{"formula": "Ga5AsSb4", "sg": "I-4m2", "case": "+2% biaxial strain parallel to (110)", "xc": "DFT-PBEsol", "strain-induced change in total energy [meV atom⁻¹]": 5.780, "mean in-plane stress σ_∥ (positive = tensile) [GPa]": 1.624}
{"formula": "HfWB", "sg": "P3m1", "case": "cell parameters taken from HfWC", "xc": "PET-OMat-S (machine-learned potential)", "bulk elastic modulus [GPa]": 234}
{"formula": "RuNi3Cu2Al4", "sg": "P3m1", "xc": "DFT-PBEsol", "calculated bandgap [eV]": 0.0}
{"formula": "AgSn2", "sg": "Fm-3m", "xc": "PW91", "calculated bandgap [eV]": 0.0}
{"formula": "Hf2Zr4C3N3", "sg": "C2/m", "case": "-2.4% biaxial strain parallel to (100)", "xc": "DFT-PBE", "longest Zr–neighbour distance in the first coordination sphere [Å]": 2.351, "out-of-plane strain normal to (100) [%]": 1.423}
{"formula": "MgZnO2", "sg": "Cm", "case": "+1.5% biaxial strain parallel to (001)", "xc": "rigid-ion Morse (force field)", "strain-induced change in total energy [meV atom⁻¹]": 2.471, "mean in-plane stress σ_∥ (positive = tensile) [GPa]": 2.201}
{"formula": "ZrTi2N3", "sg": "P-3m1", "case": "pressure: 2.5 GPa", "xc": "PET-OMat-S (machine-learned potential)", "remark": "without LO-TO splitting", "maximum zone-center phonon frequency (no LO-TO splitting) [cm⁻¹]": 562}
{"formula": "Mo3Fe3Al2C2", "sg": "P-4m2", "case": "pressure: 8 GPa", "xc": "LAK", "magnetization M [Bohr magnetons per atom]": 0.8}
{"formula": "zinc-blende AlP", "sg": "F-43m", "case": "uniaxial [110] strain of -4.5%", "xc": "r2SCAN+D3(BJ)", "calculated lowest direct bandgap [eV]": 3.612, "lab value": "unstrained AlP (cubic, F-43m): smallest direct gap 3.6 eV (4.2 K, at Γ point)"}
{"formula": "BaInBO3F2", "sg": "P-62c", "xc": "SevenNet-0 (machine-learned potential)", "average volume per atom [Å³ per atom]": 14}
{"formula": "MoSe2", "case": "ultrathin sheet, uniaxial strain of +2.4% in the sheet plane, transverse to the shortest primitive vector, no Poisson relaxation", "xc": "GFN1-xTB (tight binding)", "strain-induced change in total energy [meV atom⁻¹]": 4.329, "uniaxial stress (tension positive) [N/m]": 1.716}
{"formula": "Mn2Co4GaPb", "sg": "R-3m", "xc": "DFT-PBEsol", "E_f [eV atom⁻¹]": 0.0}